the reaction Ru(C2H5)Cp(CO)2* → RuCp(CO)2* + C2H5* on Ru(0001) precovered with 3.8 NH per nm² (simulation cell of 1.59 nm² in the surface plane) was studied in rev-vdW-DF2, where its TS Ru···C distance (bond cleavage) equals 2.55 angstrom, its magnitude of the imaginary vibrational wavenumber at the saddle point, slab kept rigid equals 272 cm-1, its q_Bader(ads) at the TS equals -0.96 e and its zero-point energy contribution to the forward activation barrier equals -0.11 eV.